Simulation summary

| compound | space group | case | functional | remark | result |
|---|---|---|---|---|---|
| alpha-quartz O₂Si | P3₂21, no. 154 | ε_biax = -2% in the (0001) plane | DFT-PBE | - | E_strained − E_unstrained 3.371 meV/atom; average in-plane normal stress (+ tensile, − compressive) -1.695 GPa |
| MoN₆Ta₂W₃ | Amm2, no. 38 | +4.5% [010] uniaxial strain, lateral dimensions fixed | DFT-PBE | doubtful | E_strained − E_unstrained 37.73 meV/atom |
| stannite Cu₂GeSe₄Zn | - | ε_biax = +1% in the (001) plane | DFT-PBEsol | - | E_strained − E_unstrained 0.966 meV/atom; average in-plane normal stress (+ tensile, − compressive) 0.749 GPa |
| MgMn4S6 | R-3 | -3.6% biaxial strain in the (0001) plane, other dimensions held | PET-OMat-S (machine-learned potential) | - | E_strained − E_unstrained 9.286 meV/atom; average in-plane normal stress (+ tensile, − compressive) -1.895 GPa |
| ordered ZnS₀.₈₇₅Te₀.₁₂₅ | P3m1, no. 156 | [112̄0] axis strained uniaxially by +2.4% | DFT-PBEsol | - | E_strained − E_unstrained 3.008 meV/atom; σ (uniaxial, tension positive) 2.061 GPa |
| ordered Hf₀.₅Zr₀.₅Se₂ | I4̄m2, no. 119 | ε_biax = +2.25% in the (001) plane | DFT-PBEsol | - | E_strained − E_unstrained 15.46 meV/atom; average in-plane normal stress (+ tensile, − compressive) 4.159 GPa |
| Ni₇Si₄ | P6̄m2, no. 187 | biaxially strained by +3% in the (0001) plane, cell otherwise fixed | PET-OMat-S (machine-learned potential) | - | E_strained − E_unstrained 29.69 meV/atom; average in-plane normal stress (+ tensile, − compressive) 12.83 GPa |
| BaSrZr2O6 | Amm2 | +1% biaxial strain in the (001) plane, other dimensions held | DFT-PBEsol | - | E_strained − E_unstrained 3.049 meV/atom; average in-plane normal stress (+ tensile, − compressive) 3.646 GPa |
| AgCl₆Li₅ | C2/m, no. 12 | biaxially strained by +2% in the (010) plane, cell otherwise fixed | DFT (LDA) | - | E_strained − E_unstrained 3.508 meV/atom; average in-plane normal stress (+ tensile, − compressive) 1.875 GPa |
| Ti2Nb3CN4 | Immm | +2.4% biaxial strain in the (010) plane, other dimensions held | PET-OMAD-S (machine-learned potential) | - | E_strained − E_unstrained 23.40 meV/atom; average in-plane normal stress (+ tensile, − compressive) 14.35 GPa |
| CrF2 | P21/c | +2.25% uniaxial strain along [100], other dimensions held | SevenNet-0+D3(BJ) (machine-learned potential) | doubtful: it relaxed to a cell whose proportions differ from the given one's by over 8% | E_strained − E_unstrained 1.059 meV/atom; σ (uniaxial, tension positive) 1.083 GPa |
| O₄SiTi | Cmmm, no. 65 | [001] axis strained uniaxially by +2% | DFT (LDA) | - | E_strained − E_unstrained 5.049 meV/atom; σ (uniaxial, tension positive) 8.971 GPa |
| GeSbScTe₄ | I4̄m2, no. 119 | ε_biax = -0.75% in the (001) plane | DFT-PBE | doubtful | E_strained − E_unstrained 1.525 meV/atom |
| AgAsClIn | P3m1, no. 156 | ε_biax = -2% in the (0001) plane | DFT-PBEsol | - | E_strained − E_unstrained 5.719 meV/atom; average in-plane normal stress (+ tensile, − compressive) -1.707 GPa |
| AlN | Fm-3m | -4.5% biaxial strain in the (110) plane, other dimensions held | CHGNet 0.3.0 (machine-learned potential) | - | E_strained − E_unstrained 73.60 meV/atom; average in-plane normal stress (+ tensile, − compressive) -34.16 GPa |
| ordered In₀.₅Al₀.₅N | Cm, no. 8 | [100] axis strained uniaxially by +1.5% | DFT (LDA) | - | E_strained − E_unstrained 1.763 meV/atom; σ (uniaxial, tension positive) 3.275 GPa |
| LaLuO₃ | P3m1, no. 156 | [112̄0] axis strained uniaxially by +0.75% | DFT-PBEsol | - | E_strained − E_unstrained 0.038 meV/atom; σ (uniaxial, tension positive) 0.158 GPa |
| Al₂BiP | R3m, no. 160 | ε_biax = +1.5% in the (112̄0) plane | PET-OMat-S (machine-learned potential) | - | E_strained − E_unstrained 3.729 meV/atom; average in-plane normal stress (+ tensile, − compressive) 1.493 GPa |
| BeO₂Zn | P3m1, no. 156 | ε_biax = -1.5% in the (0001) plane | PET-MAD-S 1.6 (machine-learned potential) | - | E_strained − E_unstrained 3.713 meV/atom; average in-plane normal stress (+ tensile, − compressive) -4.411 GPa |
| Al₂Ga₃InSb₆ | Cm, no. 8 | [010] axis strained uniaxially by -1.6% | DFT-PBEsol | - | E_strained − E_unstrained 1.890 meV/atom; σ (uniaxial, tension positive) -1.244 GPa |
| K₂O₃Te | P3̄, no. 147 | ε_biax = -4.5% in the (0001) plane | PET-OMat-S+D3(BJ) (machine-learned potential) | - | E_strained − E_unstrained 19.79 meV/atom; average in-plane normal stress (+ tensile, − compressive) -3.638 GPa |
| ordered Hf₀.₅Zr₀.₅O₂ | I4₁/a, no. 88 | [001] axis strained uniaxially by -1% | DFT-PBE | - | E_strained − E_unstrained 1.075 meV/atom; σ (uniaxial, tension positive) -2.685 GPa |
| Co₂Ni₂RuSi₁₀ | R3̄m, no. 166 | ε_biax = +1% in the (0001) plane | SevenNet-0 (machine-learned potential) | - | E_strained − E_unstrained 0.823 meV/atom; average in-plane normal stress (+ tensile, − compressive) 0.927 GPa |
| ordered Sn₀.₂₅Si₀.₇₅C | P3m1, no. 156 | ε_biax = -1.5% in the (0001) plane | DFT-PBEsol | - | E_strained − E_unstrained 8.310 meV/atom; average in-plane normal stress (+ tensile, − compressive) -7.802 GPa |
| CuAlC2O6 | R-3 | +1.5% biaxial strain in the (0001) plane, other dimensions held | DFT-PBEsol | - | E_strained − E_unstrained 4.282 meV/atom; average in-plane normal stress (+ tensile, − compressive) 4.896 GPa |
| ordered Hf₀.₅Zr₀.₅N | P4/mmm, no. 123 | ε_biax = +1.6% in the (001) plane | PET-MAD-S 1.6 (machine-learned potential) | - | E_strained − E_unstrained 9.921 meV/atom; average in-plane normal stress (+ tensile, − compressive) 8.015 GPa |
| WMo3S7Se | P3m1 | +2% biaxial strain in the (0001) plane | GFN1-xTB (tight binding) | doubtful: it relaxed to a cell whose proportions differ from the given one's by over 8% | E_strained − E_unstrained 8.287 meV/atom; average in-plane normal stress (+ tensile, − compressive) 3.607 GPa |
| BN | - | sheet, -0.75% biaxial strain in its plane | DFT-PBE | - | E_strained − E_unstrained 3.957 meV/atom; mean in-plane stress (σxx + σyy)/2 (negative in compression) -2.767 N/m |
| MgO₃Zn₂ | C2/m, no. 12 | [100] axis strained uniaxially by -0.8% | PET-OMat-S (machine-learned potential) | - | E_strained − E_unstrained 0.433 meV/atom; σ (uniaxial, tension positive) -1.689 GPa |
| MoO₆Re | Cmmm, no. 65 | ε_biax = +1.5% in the (100) plane | PET-MAD-S 1.6 (machine-learned potential) | - | E_strained − E_unstrained 8.752 meV/atom; average in-plane normal stress (+ tensile, − compressive) 6.245 GPa |
| wurtzite ZnS | P63mc | -2.4% biaxial strain in the (0001) plane | Stillinger-Weber (force field) | - | E_strained − E_unstrained 9.975 meV/atom; average in-plane normal stress (+ tensile, − compressive) -4.023 GPa |
| Si2N2O | Cmc21 | +2.4% uniaxial strain along [010], other dimensions held | PET-OMat-S (machine-learned potential) | - | E_strained − E_unstrained 5.353 meV/atom; σ (uniaxial, tension positive) 5.888 GPa |